Calculated properties

Calculations on BaIn2P2 (space group #194) with PBEsol yield an isotropic shear modulus μ (Hill approximation) of 33.36 GPa, a Hill-averaged Young's modulus of 82.88 GPa, a C11 of 97.57 GPa, a C12 of 30.31 GPa, a C13 of 31.13 GPa and a C33 of 101.6 GPa.

Calculations on ScInN2 (space group #156) with MACE-MPA-0 (machine-learned potential) yield an isotropic shear modulus μ (Hill approximation) of 44.62 GPa, a Hill-averaged Young's modulus of 118.0 GPa, a C11 of 187.0 GPa, a C12 of 96.30 GPa, a C13 of 73.36 GPa and a C33 of 146.9 GPa.